Simulation summary

Crystal  Space group  System  Theory  Remark  Result  experiment
Li3Sn  R-3m, rhombohedral  -  r2SCAN, for the best-conducting or the mean polarisation  above a zero of ε1 at 1.33 eV that is too damped to count  energy of the lowest-lying plasmon mode for the most conducting or the mean polarization 12.11 eV  -
CsScI3  P63/mmc, hexagonal  -  r2SCAN+rVV10  -  mass per unit volume 4.66 g/cm^3; energy relative to the most stable decomposition products -13 meV per atom  -
wurtzite-derived MgGeN2  -  -  r²SCAN  -  mass per unit volume 4.42 g/cm^3; energy relative to the most stable decomposition products -255 meV per atom; atomization energy per atom 4.53 eV atom⁻¹  density = 4.41 g/cm³ (X-ray density, X-ray powder diffraction)
tetragonal Mo2B  I4/mcm  -  r²SCAN  -  E_form -0.33 eV atom⁻¹  formation enthalpy = -0.369 eV/atom (298 K)
HgSnS3  C2221  -  DD-r2SCANH with spin-orbit coupling  -  smallest vertical gap relative to the band gap Eg, both from DD-r2SCANH 0.00 eV  -
RbO2H  Cmc21, orthorhombic  -  r2SCAN+rVV10  -  calculated bandgap 3.20 eV  -
SrPdHg2  Cmcm, orthorhombic  -  r²SCAN  -  mass per unit volume 10.30 g/cm^3; energy relative to the most stable decomposition products -30 meV per atom; atomization energy per atom 2.27 eV atom⁻¹; D(EF) 0.47 per eV per atom  -
BaHgGe2Se6  P1  -  HSE06  -  calculated bandgap 2.34 eV  -
La2Au2Cd  P4/mbm, tetragonal  -  PBEsol  -  superconducting coherence length in the clean limit 467 nm; λep⟨(ħω)²⟩ 48 meV²; clean-limit London penetration depth 64 nm; logarithmic average phonon frequency ω_log 8.0 meV  -
CdAl2S4  I-42m, tetragonal  -  r²SCAN  -  E_form -1.14 eV atom⁻¹  -
RbLiGeO3  P21, monoclinic  -  r²SCAN  -  magnetic moment per atom 0.00 μ_B/atom  -
LiZrNSe  Pmmn, orthorhombic  -  r2SCAN+rVV10  -  static relative permittivity 22.9  -
fergusonite LaNbO4  -  -  r2SCAN+rVV10  -  E_form -3.47 eV atom⁻¹  -
Li2BaCd2Ge2  R-3m, rhombohedral  -  r²SCAN  -  λep⟨(ħω)²⟩ 91 meV²; ω_log (r2SCAN) 11.6 meV  -
LiAgAu2  P4/mmm, tetragonal  wavelength: 633, thickness: 10  PBEsol, from the optical spectrum  -  plasma frequency of the Drude term 7.03 eV  -
Ga2AsSeCl  Pmn21, orthorhombic  -  rev-vdW-DF2  -  mass per unit volume 4.31 g/cm^3; energy relative to the most stable decomposition products 9 meV per atom  -
CrF3  R-3c, rhombohedral  -  r2SCAN+rVV10  -  mean atomic volume 11.3 Å3/atom  -
ZrBeB  P63/mmc, hexagonal  -  anisotropic Eliashberg theory in r2SCAN  -  anisotropic Eliashberg Tc (r2SCAN) 1.4 K  -
Li2WO4-IV  -  -  HSE06  -  calculated Eg^dir 5.36 eV  -
BaTeO3  R3m, rhombohedral  -  PBE  -  mh* along the heaviest direction 0.30 mₑ; m*_DOS,h 0.25 mₑ; energy separation between the highest and second-highest valence bands at the VBM k-point 2.16 eV; smallest separation ΔE_min to the next band for near-edge hole states 2.07 eV  -
LiIr3  Imm2, orthorhombic  -  r²SCAN  -  E_form -0.20 eV atom⁻¹  -
LiPtGa2  Fm-3m  -  PBEsol with the coupling to phonons  -  electronic heat capacity coefficient γel 2.94 mJ/(mol K²)  -
LiCa2Ag2  Immm  -  PBEsol  -  mean atomic volume 24.0 Å3/atom  -
MgPd2Sn  I4/mmm, tetragonal  -  r²SCAN  -  integrated solar absorptance A_sol of an optically flat surface 31 %; plasmonic figure of merit −ε′/ε″ at 633 nm 1.00; 633 nm reflectivity 61 %; visible light transmittance of a film 10 nm thick 51 %; polarization contrast in reflectance at 633 nm 2 points; ratio of the second-largest to the largest principal plasma energy 1  -
RbNaAu  Pnma, orthorhombic  -  r²SCAN  -  smallest principal plasma frequency ħω_p 2.28 eV; integrated solar absorptance A_sol of an optically flat surface 52 %; plasmonic figure of merit −ε′/ε″ at 633 nm 0.63; 633 nm reflectivity 48 %; visible light transmittance of a film 10 nm thick 71 %  -
Zr3IrTe3  P63/m, hexagonal  -  a learned potential, quasi-harmonic to first order, on a structure that the potential relaxed and DFT didn't  -  MLIP-predicted c-axis CTE at room temperature 15.0 ×10⁻⁶ K⁻¹  -
LiMnO4  Cmcm  -  r²SCAN  -  static relative permittivity 7.8  -
ordered Sr0.5Ca0.5O  I41/amd, tetragonal  -  HSE06  -  calculated Eg^dir 5.01 eV; mass per unit volume 4.28 g/cm^3; energy relative to the most stable decomposition products 32 meV per atom  -
Ba2CaI3Br3  P-62m, hexagonal  -  r2SCAN+rVV10  -  mass per unit volume 5.04 g/cm^3; energy relative to the most stable decomposition products 44 meV per atom; atomization energy per atom 3.95 eV atom⁻¹  -
zincblende MgS  -  -  HSE06  -  calculated Eg^dir 4.57 eV  -
Li2BiO2(OH)  P21/m, monoclinic  -  HSE06  -  calculated bandgap 1.95 eV  -
NiAuSb2  P-3m1, trigonal  -  r²SCAN  -  calculated bandgap 0.00 eV  -